Calculated properties

Calculations on Ge5HfN8 [I-4] with DFT (LDA) yield a calculated band gap of 1.7 eV.
Calculations on ThHg2 [P63/mmc] (-3.6% biaxial strain in the (10-10) plane) with WC yield a calculated band gap of 0.0 eV.
With PBE0@PBE, we obtain for CsSnI2Br perovskite [P4/mmm] (P4/mmm ordering) a calculated band gap of 1.3 eV. In experiments on CsSnI2Br (phase not stated), the optical gap is 1.37 eV (Tauc plot).
With DFT-PBE, we obtain for Fe3CoB4 [C2221] a calculated band gap of 0.0 eV.